Computed values

crystal & symmetry & system & functional & remark & result & experimental value \\
\hline
IrWO5 & Amm2, no. 38 & uniaxial strain ε = +1% along [010] & r2SCAN & - & volume 13.1 Å3/atom & - \\
MgZnSn2O6 & R3, no. 146 & - & MACE-MPA-0 (machine-learned potential) & - & C44 43.07 GPa; isotropic Poisson ratio (VRH) 0.326; polycrystalline longitudinal sound velocity 6.132 km/s; v_t (polycrystal) 3.113 km/s; Debye temperature from elastic wave velocities 456.4 K & - \\
SnGeS3Se & P1 & - & optB86b-vdW & doubtful: it includes the strain energy of another functional's geometry & ΔH_f -0.38 eV atom⁻¹ & - \\
Si2GeSn & P3m1, no. 156 & -4.5% (0001) biaxial strain & PBEsol & - & N(E) within ~0.2 eV of E_F 0.388 states/eV per atom; ΔE vs. the undeformed cell 36.98 meV per atom; average of the two in-plane principal stresses (tension taken as positive) -4.197 GPa & - \\
SiGe2C & R3m, no. 160 & - & MACE-MPA-0 (machine-learned potential) & - & ΔH_f 0.34 eV atom⁻¹ & - \\
FePt3 & P4/mmm, no. 123 & +1.6% axial strain along [001] at fixed cross-section & PBEsol & - & average nearest-neighbour interatomic distance 2.734 angstrom; shortest Pt–neighbor distance in the first coordination shell 2.734 angstrom; first-shell Pt bond distance (max.) 2.741 angstrom & - \\
PbSi2Ge3 & I-4m2, no. 119 & - & AM05 & - & ΔH_f 0.17 eV atom⁻¹ & - \\
lanthanum yttriate & C2/m, no. 12 & -2% (001) biaxial strain & mBJ & - & m_e* 2.38 mₑ & - \\
LuYO3 & P3m1, no. 156 & - & PBE & - & m_e* 0.80 mₑ & - \\
NbTiSiGe & Pmmm, no. 47 & - & PBE & - & a 3.639 angstrom; lattice parameter b 3.800 angstrom; cell length c 4.625 angstrom; crystallographic density D_x 6.269 g/cc; average nearest-neighbour interatomic distance 2.631 angstrom; shortest Ti–neighbor distance in the first coordination shell 2.631 angstrom & - \\
BaBi2 & Cmcm, no. 63 & - & BLYP & - & volume 41.6 Å3/atom & - \\
ReSSe & P-3m1, no. 164 & - & LDA & without LO-TO splitting & highest-frequency Γ mode without LO–TO splitting 384 1/cm & - \\
LuAlHfO5 & Amm2 & at 4 GPa & r2SCAN & - & a 10.35 angstrom; lattice parameter b 3.821 angstrom; cell length c 10.26 angstrom; crystallographic density D_x 7.540 g/cc; average nearest-neighbour interatomic distance 1.964 angstrom; shortest O–neighbor distance in the first coordination shell 1.835 angstrom & - \\
Mg2TiGeO6 & R3 & - & LDA & - & m_e* 1.27 mₑ & - \\
YNiSnSb & I-42d, no. 122 & - & PBE & - & volume 23.9 Å3/atom & - \\
cadmium monosulfide & P6_3mc, no. 186 & using the CdSe cell parameters & Stillinger-Weber (force field) & - & G_H 36.07 GPa; Young's modulus (Voigt–Reuss–Hill average) 85.22 GPa; C11 94.58 GPa; C12 21.64 GPa; C13 17.59 GPa; C33 98.62 GPa & unstrained CdS (P63mc): C13 = 46.2 GPa (single crystal, 298 K); unstrained CdS (hexagonal, P63mc): shear modulus = 15 GPa (293 K, polycrystal average from single-crystal data), Young's modulus = 42 GPa (293 K, polycrystal average from single-crystal data), C12 = 53.2 GPa (single crystal, constant electric field); unstrained CdS (hexagonal, class 6mm, P63mc): C33 = 93.8 GPa; unstrained CdS (wurtzite, P63mc): C11 = 84.3 GPa \\